Simulation summary

At the HSE06 hybrid DFT level, RbGeF5 (space group #123) shows a theoretical minimum direct energy gap of 7.69 eV and a theoretical Eg^SOC of 7.69 eV.
According to GW (G₀W₀@r²SCAN), K2PdF6 (space group P-3m1) has a theoretical minimum direct energy gap of 6.26 eV, a VBM quasiparticle weight Z of 0.77, a quasiparticle renormalization factor Z at the CBM of 0.79, a theoretical Eg^SOC of 6.22 eV and a theoretical direct band gap with SOC of 6.24 eV.
According to r²SCAN+rVV10, Hg9O2F14 (space group #147) has a theoretical minimum direct energy gap of 0.98 eV and a theoretical Eg^SOC of 0.73 eV.
At the HSE06 hybrid DFT level, Ba2Ca2Bi2Se (space group #139) shows a theoretical minimum direct energy gap of 0.99 eV, a theoretical Eg^SOC of 0.43 eV and a theoretical direct band gap with SOC of 0.43 eV.
At the r²SCAN+rVV10 level, Sr2ZnBi2 (space group #36) shows a theoretical minimum direct energy gap of 0.29 eV and a theoretical Eg^SOC of 0.00 eV.
According to HSE06 hybrid DFT, Ca2BiInO6 (space group P21/c) has a theoretical minimum direct energy gap of 2.58 eV, a theoretical Eg^SOC of 2.58 eV and a theoretical direct band gap with SOC of 2.58 eV.
According to HSE06 hybrid DFT, YScCSe (space group #186) has a theoretical minimum direct energy gap of 1.22 eV, a theoretical Eg^SOC of 0.25 eV and a theoretical direct band gap with SOC of 1.22 eV.
According to HSE06 hybrid DFT, PrGdV2O8 (space group #119) (remark: 4f levels left out) has a theoretical minimum direct energy gap of 4.49 eV.
According to r²SCAN+U, Li3Fe2(PO4)3 (space group #148) has a theoretical minimum direct energy gap of 2.75 eV.
According to HSE06 hybrid DFT, Mg2Ga2Se2S3 (space group #164) has a theoretical minimum direct energy gap of 2.52 eV and a theoretical Eg^SOC of 2.48 eV.
At the HSE06 hybrid DFT level, Cu3B7O13Cl (space group #219) shows a theoretical minimum direct energy gap of 3.57 eV.
At the HSE06 hybrid DFT level, MgVO2 (space group #166) shows a theoretical minimum direct energy gap of 3.38 eV.
According to HSE06 hybrid DFT, Tl2RuBr6 (space group #12) has a theoretical minimum direct energy gap of 1.48 eV.
According to r²SCAN+rVV10, C14H32N6 (space group #2) has a theoretical minimum direct energy gap of 4.32 eV.
At the HSE06 hybrid DFT level, C7H8Cl3N4ORe (space group #2) shows a theoretical minimum direct energy gap of 2.59 eV, a theoretical Eg^SOC of 2.52 eV and a theoretical direct band gap with SOC of 2.57 eV.
According to HSE06 hybrid DFT, K2ClF6 (space group C2/m) has a theoretical minimum direct energy gap of 1.92 eV.
According to HSE06 hybrid DFT, Li4RhSiO6 (space group C2) has a theoretical minimum direct energy gap of 1.48 eV.
According to HSE06 hybrid DFT, TlCdPS4 (space group #11) has a theoretical minimum direct energy gap of 2.23 eV, a theoretical Eg^SOC of 2.14 eV and a theoretical direct band gap with SOC of 2.16 eV.
According to HSE06 hybrid DFT, Rb2AgNbO4 (space group #82) has a theoretical minimum direct energy gap of 4.56 eV and a theoretical Eg^SOC of 3.59 eV.
At the HSE06 hybrid DFT level, AgCuO2 (space group P63/mmc) shows a theoretical minimum direct energy gap of 2.01 eV.
At the HSE06 hybrid DFT level, CaEuH2I2 (space group P4mm) shows a theoretical minimum direct energy gap of 2.71 eV and a theoretical Eg^SOC of 2.40 eV.
At the r²SCAN+U level, SrCa2CrF8 (space group #47) shows a theoretical minimum direct energy gap of 1.93 eV.
At the HSE06 hybrid DFT level, Sr3(PO4)2 (space group #14) shows a theoretical minimum direct energy gap of 6.10 eV and a theoretical Eg^SOC of 6.10 eV.
At the r2SCAN meta-GGA level, Cs2TeF6 (space group #186) shows a theoretical minimum direct energy gap of 4.80 eV and a theoretical Eg^SOC of 4.66 eV.